{"compound": "1T-VBr₂", "system": "2D slab, 2 layers", "method": "r2SCAN+D3(BJ)", "remark": "not the ground state", "largest spin moment on one atom [μB]": 2.719}
{"compound": "YSc2N3", "space_group": "P21/m", "system": "(100) surface, 5.6 Å film", "method": "hybrid DFT (HSE06)", "surface energy [J/m2]": 2.97}